crystal, space group, case, theory, remark, result
cubic Y2O3, Ia-3, "vacancy of Y, on the Y site with 6 O neighbours at a mean 2.28 Å, net spin 0 μB at charge -1 and 1 μB at charge -2, in a metastable form at charge -2", DD-r2SCAN, one charge is never the lowest (negative U), mass-weighted lattice relaxation ΔQ between the -1 and -2 charge states 6.59 amu^½ Å; peak atomic displacement for the -1/-2 charge-state pair 1.01 angstrom
H monomer on Al(100), -, -, transition-state theory on PBEsol with r2SCAN+rVV10's prefactor, the same calculation in r2SCAN+rVV10 missed its lab check on barriers, hopping rate per path in the easiest direction at 25 °C 1.2e+10 s⁻¹; hopping rate per path in the easiest direction at 100 °C 5.8e+10 s⁻¹; hopping rate per path in the easiest direction at 250 °C 3.8e+11 s⁻¹; hopping rate per path in the easiest direction at 400 °C 1.1e+12 s⁻¹
adsorbate-free m-WO3(001), -, "etch step CCl4(g) → CCl3 (near the surface, with no covalent bond to it) + Cl (on 1 W), where the CCl3 is held as a cation (CCl4 breaking its C-Cl bond), periodic surface cell, 1.08 nm² in area", r2SCAN+rVV10, the saddle may be that of another motion, interatomic Cl-C distance in the activated complex (bond cleaved by the reaction) 3.31 angstrom; lower-bound estimate of the imaginary harmonic frequency at the transition state 71 cm-1
bare Au(111) surface, -, "ordered monolayer of the alcohol C8H18O (R-OH → RO* + ½ H2, R = octyl), grafting density 5.49 molecules/nm², 2 per simulation cell", rev-vdW-DF2, this kind of calculation missed its lab check; without the herringbone reconstruction, "monolayer thickness (top atom of the uncoated surface to top atom of the molecules, excluding H) 10.8 angstrom"
Ni3Al, Pm-3m, "interstitial Br, under 1 bar each of HBr and H2, if no compound forms", RPBE on rescaled r2SCAN geometries, "not checked against measurements; run without spin, though r2SCAN would give the crystal moments; the small cell strains the interstitial, raising its energy", log₁₀ solubility of Br (Br/host atomic ratio) at 100 °C -87.2; log₁₀ solubility of Br (Br/host atomic ratio) at 400 °C -50.8; log₁₀ solubility of Br (Br/host atomic ratio) at 800 °C -33.8
4.9 nm⁻² single-silanol α-cristobalite SiO2(101) modified by 1.2 nm⁻² HCl, -, "recoil ejection of H2O from the surface, H2O launched as a whole with 7.274 eV along the outward normal, its O having 1 bond to surface Si and lying 1.40 Å below the outermost atom, 1.63 nm² surface cell, T = 0 K, single trajectory", r2SCAN molecular dynamics, "may be off, as the trajectory didn't conserve energy well", maximum substrate atom displacement at the moment of H2O escape 1.02 angstrom
clean Mo(110) surface, -, "band of the C-C stretch of CH bonded to two C and Ru (the lower in wavenumber of 2 such; one mode per cell) at the reacting site after the step RuCp2 → Ru(C5H5)* + C5H5*, computational cell 1.1 nm² in area", r2SCAN+rVV10, the product may have lower forms, ⟨d⟩ of the stretching bonds 1.423 angstrom; Cartesian harmonic force constant k coupling the two atoms along their bond 28.0 eV/Å²
"hydroxylated monoclinic HfO2(-111), with 2.3 terminal OH, 2.3 bridging OH and 2.3 H2O per nm²", -, "recoil ejection of H from the surface, H recoil perpendicular to and away from the surface, outermost site, 1 H–O surface bond, cell area 1.31 nm², 0 K", r2SCAN molecular dynamics, not checked against measurements, energy threshold for recoil-induced ejection (E_thr) 5.81 eV; threshold recoil energy divided by the unrelaxed removal energy 1.14
Si–F bond scission via acid hydrolysis with H3O⁺(aq) in the post-halogen-etch silicon model cluster Si(SiH3)3–F, -, "6 extra explicit H2O, [etchant] = 1 M, direct route, no adduct", LC-ωPBE-D3(BJ)/SMD//B3LYP-D4, "this method missed its lab check; probably too high, as the hydronium must stay beside the bond", G(reactant complex) − G(separated reactants) at 25 °C 34.7 kJ/mol; free-energy barrier from the separated reactants at 25 °C for forming Si–O and breaking Si–F with 2 H transfers 54.3 kJ/mol; Gibbs free energy of the product complex relative to the separated reactants at 25 °C 40.7 kJ/mol
amorphous ternary oxide containing gallium and zinc in a mole ratio of 5 to 1, -, "Ga atom (bonded to 5 O at 1.83 to 2.05 Å), no defects, quench #4", HSE06 on r2SCAN geometries, such values missed their lab check; a learned potential made the glass, C_Q (e²qQ/h) of ⁷¹Ga 13.9 MHz
"hydroxylated wurtzite ZnO(10-10), with 3.0 terminal OH, 3.0 bridging OH and 3.0 H2O per nm²", -, "C atom (in C5H7O2; bonded to 3 H and C; one of 2 alike) of reacted acetylacetone (enol) (split into C5H7O2 (on Zn) and H (on O)), coverage 0.75 per nm²", HSE06 ΔSCF on r2SCAN+rVV10 geometries, not checked against measurements; other products may be lower, "carbon 1s core-level shift relative to C bonded to 3 H and C in acetylacetone vapour, averaged over 2 such atoms -0.98 eV"
SiO2/Si(001) stack under +1.5% biaxial strain (tensile), -, O atom (bonded to 2 Si at 1.63 to 1.70 Å with an angle of 148°; 2.2 Å from the defect's centre; 1.8 Å into the Si from the interface) at a Si vacancy (charge 0; 2.1 Å into the Si from the interface) in a stack, PBEsol ΔSCF on HSE06 geometries, atoms' shifts narrowly missed their lab check; one small model of the interface; atoms move off their sites, "O 1s core-level shift relative to the same atom in the defect-free structure -0.50 eV; contribution of initial-state effects to the oxygen 1s XPS shift compared with the same atom without the defect -0.29 eV; O 1s chemical shift due to final-state effects, relative to the same atom in the defect-free system -0.21 eV"